TaNb2 (space group Fmmm), -2.4% biaxial strain in the (001) plane, other dimensions held by DFT (LDA) -> mean density of states in a window of roughly ±0.2 eV centred on E_F 1.416 states/eV per atom, avg. Fermi velocity v_F 4.826 10⁵ m/s
hexagonal Ni5Sc (space group P6/mmm) by DFT-r2SCAN -> mean density of states in a window of roughly ±0.2 eV centred on E_F 0.773 states/eV per atom, spin polarisation in the vicinity of the Fermi level -55.62 %, largest atomic spin magnetic moment 0.515 μB